Calculated properties

TASK run on Re3B (space group Cmcm) (remark: not checked against measurements; the lattice has imaginary phonons at 295 K in one or more functionals) finished: total Fermi surface area, summed over both spins = 32.6 Å⁻², Fermi velocity averaged over the Fermi surface = 5.38 ×10⁵ m/s, density of states at the Fermi level = 0.534 states/(eV atom)
LAK run on cubic GaAuLi2 (space group #216) (remark: not checked against measurements) finished: total Fermi surface area, summed over both spins = 34.2 Å⁻², Fermi velocity averaged over the Fermi surface = 11.6 ×10⁵ m/s, density of states at the Fermi level = 0.278 states/(eV atom)
TASK run on D022-Ga3Ti (remark: not checked against measurements) finished: total Fermi surface area, summed over both spins = 21.4 Å⁻², Fermi velocity averaged over the Fermi surface = 7.31 ×10⁵ m/s, density of states at the Fermi level = 0.303 states/(eV atom)
r²SCAN run on Ti3SiC2 (space group P63/mmc) (remark: not checked against measurements) finished: total Fermi surface area, summed over both spins = 20.4 Å⁻², Fermi velocity averaged over the Fermi surface = 5.65 ×10⁵ m/s, density of states at the Fermi level = 0.361 states/(eV atom)
HSE06 run on hexagonal Ir3LuB2 (space group #191) (remark: not checked against measurements; the lattice has imaginary phonons at 295 K in one or more functionals) finished: total Fermi surface area, summed over both spins = 16.2 Å⁻², Fermi velocity averaged over the Fermi surface = 6.80 ×10⁵ m/s, density of states at the Fermi level = 0.210 states/(eV atom)
r²SCAN run on antifluorite diiridium phosphide (remark: not checked against measurements; the lattice has imaginary phonons at 295 K in one or more functionals) finished: total Fermi surface area, summed over both spins = 33.3 Å⁻², Fermi velocity averaged over the Fermi surface = 11.8 ×10⁵ m/s, density of states at the Fermi level = 0.251 states/(eV atom)
r2SCAN+SOC run on L12 zirconium trialuminide (space group #221) (remark: not checked against measurements) finished: total Fermi surface area, summed over both spins = 31.4 Å⁻², Fermi velocity averaged over the Fermi surface = 9.20 ×10⁵ m/s, density of states at the Fermi level = 0.402 states/(eV atom)
r²SCAN run on nickeline (NiAs) (space group P63/mmc) (remark: not checked against measurements; the lattice has imaginary phonons at 295 K in one or more functionals) finished: total Fermi surface area, summed over both spins = 36.0 Å⁻², Fermi velocity averaged over the Fermi surface = 7.66 ×10⁵ m/s, density of states at the Fermi level = 0.453 states/(eV atom)
r²SCAN run on CrB-type CaSi (space group Cmcm) (remark: not checked against measurements) finished: total Fermi surface area, summed over both spins = 9.86 Å⁻², Fermi velocity averaged over the Fermi surface = 4.67 ×10⁵ m/s, density of states at the Fermi level = 0.357 states/(eV atom)
r²SCAN run on cubic Ag3Pt (space group #221) (remark: not checked against measurements) finished: total Fermi surface area, summed over both spins = 29.2 Å⁻², Fermi velocity averaged over the Fermi surface = 10.9 ×10⁵ m/s, density of states at the Fermi level = 0.311 states/(eV atom)
PBEsol run on hexagonal Zn5Ca (space group #191) (remark: not checked against measurements) finished: total Fermi surface area, summed over both spins = 26.1 Å⁻², Fermi velocity averaged over the Fermi surface = 9.24 ×10⁵ m/s, density of states at the Fermi level = 0.327 states/(eV atom)
LAK run on cubic IrMo3 (space group #223) (remark: not checked against measurements; the lattice has imaginary phonons at 295 K in one or more functionals) finished: total Fermi surface area, summed over both spins = 30.3 Å⁻², Fermi velocity averaged over the Fermi surface = 3.69 ×10⁵ m/s, density of states at the Fermi level = 0.927 states/(eV atom)
TASK run on NiAs-type platinum monobismuthide (space group #194) (remark: not checked against measurements) finished: total Fermi surface area, summed over both spins = 30.9 Å⁻², Fermi velocity averaged over the Fermi surface = 11.2 ×10⁵ m/s, density of states at the Fermi level = 0.411 states/(eV atom)
r²SCAN run on MgIn3 (space group Pm-3m) (remark: not checked against measurements) finished: total Fermi surface area, summed over both spins = 31.5 Å⁻², Fermi velocity averaged over the Fermi surface = 15.1 ×10⁵ m/s, density of states at the Fermi level = 0.326 states/(eV atom)
HSE06 run on hexagonal Ag5Ba (space group #191) (remark: not checked against measurements) finished: total Fermi surface area, summed over both spins = 21.0 Å⁻², Fermi velocity averaged over the Fermi surface = 8.90 ×10⁵ m/s, density of states at the Fermi level = 0.523 states/(eV atom)
PBEsol run on L12 lanthanum tristannide (remark: not checked against measurements; the lattice has imaginary phonons at 295 K in one or more functionals) finished: total Fermi surface area, summed over both spins = 32.9 Å⁻², Fermi velocity averaged over the Fermi surface = 9.47 ×10⁵ m/s, density of states at the Fermi level = 0.666 states/(eV atom)